| Compound | Symmetry | Theory | Result |
|---|---|---|---|
| Ca3Rh2Sn7 | Cmmm | r²SCAN | mean Bader basin volume (Ca) 15.2 Å³; mean Bader basin volume (Rh) 24.7 Å³; mean Bader basin volume (Sn) 29.5 Å³ |
| Cs5Rb2Au5 | C2/m | r²SCAN | states at the Fermi level per eV per atom of its element (Au 5d) 0.007 |